Q: What does PBEsol+DMFT give for PrNiGe in P63/mmc (remark: 4f levels left out)?
A: The calculated VBM–CBM gap is 0.0 eV.

Task: estimate the GGA-PBEsol result for monoclinic Sr₃MoO₆ in P2₁/c (P = 6 GPa).
Answer: volume per atom 14 Å^3/atom